DFT results

Formula  Case  Method  Remark  O 1s binding energy shift in the initial-state approximation, relative to the O mean in the pristine film [eV]  O 1s binding energy shift in the initial-state approximation, relative to the same atom without the defect [eV]
amorphous InGaZnO4 (cooled at 270 K/ps)  O atom (bonded to 1 In, 2 Ga and 1 Zn; 3.08 Å from the defect) at interstitial H (charge -1; as H on metal; nearest metals Ga at 1.6 Å, Zn at 3.0 Å, In at 3.0 Å, Zn at 3.1 Å and Ga at 3.2 Å)  r2SCAN meta-GGA  not checked against measurements; a learned potential made the glass; usually not the lowest form at this charge; includes a lasting rearrangement of the glass; without the cell's charged background, about 0.2 eV higher per unit of positive charge; with the core hole its sign may differ  0.23  0.02